Simulation summary

Task: estimate the HSE06 result for trigonal SrPtIO$_{6}$ (P312, #149).
Answer: sizes of the largest moments within atomic spheres (O) 0.13 μB

Q: What does r²SCAN+rVV10 give for C4H8Cl2CoO2 (C2/c) (at 300 K)?
A: The lattice thermal conductivity is 0.82 W/(m K), the isotopically pure lattice thermal conductivity is 0.82 W/(m K), the lattice thermal conductivity in 100 nm grains is 0.79 W/(m K), the lattice thermal diffusivity is 0.49 mm²/s and the heat capacity weighted anharmonic linewidth percent of frequency is 6.5.

Task: estimate the r2SCAN result for hexagonal SrRuO$_{3}$ (P6$_{3}$/mmc, #194).
Answer: Neel temperature 293 K, fastest magnon speed 23 km/s and slowest magnon speed 17 km/s

Task: estimate the r²SCAN with HSE06 band edges result for the point defect Cr$_{Nb}$ in R-Nb$_{2}$O$_{5}$ (in the growth regime where the defect forms most readily).
Answer: formation energy with Fermi level in mid gap 1.61 eV

Task: estimate the r2SCAN result for gold-197 Mössbauer spectra of rhombohedral BaPtAuIn (R3m, #160).
Answer: quadrupole splitting (Au) 2.81 mm/s, field gradient Vzz (Au) 26.5 ×10²¹ V/m² and field gradient's asymmetry (Au) 0.00

Q: What does HSE06 + spin-orbit coupling give for WSe2 (P-6m2)?
A: The undoped conductivity over relaxation time (c, 900 K) is 0.00060 ×10¹⁸ per Ω m s.

Task: estimate the r²SCAN + spin-orbit coupling result for orthorhombic CoNiPd$_{4}$ (Cmmm, #65).
Answer: magnetic anisotropy constant 0.37 MJ/m³, magnetic anisotropy energy 0.096 meV per magnetic atom, magnetic anisotropy field 1.6 T, magnetic hardness parameter 1.15 and bound on the energy product 70 kJ/m³

Q: What does r²SCAN+rVV10 give for rhombohedral Ba$_{2}$MgIr (R3m, #160)?
A: The energy above hull is 75 meV/atom, the cohesive energy is 3.63 eV/atom, the states at Fermi level is 0.44 per eV per atom, the unenhanced Sommerfeld coefficient is 4.20 mJ/(mol K²) and the density is 5.34 g/cm³.

Q: What does r²SCAN with HSE06 band edges give for the point defect Nb$_{Ti}$ in triclinic ordered Hf$_{0.5}$Ti$_{0.5}$O$_{2}$ (P-1, #2) (in the growth regime where the defect forms most readily)?
A: The formation energy with Fermi level in mid gap is -0.97 eV.

Task: estimate the r²SCAN+U result for Ca3Mo2Si3O12 (Ia-3d) (at 300 K).
Answer: frequency below which heat is carried (50%) 69 cm-1 and frequency below which heat is carried (90%) 199 cm-1

Q: What does HSE06 + spin-orbit coupling give for holes in hexagonal K$_{5}$AuAs$_{2}$ (P6$_{3}$/mmc, #194)?
A: The highest power factor over relaxation time (300 K) is 17 ×10¹⁰ W/(m K² s), the highest power factor over relaxation time (600 K) is 19 ×10¹⁰ W/(m K² s) and the highest power factor over relaxation time (900 K) is 19 ×10¹⁰ W/(m K² s).

Task: estimate the r2SCAN result for Tm on AlN(10-10).
Answer: interface energy 0.64 J/m²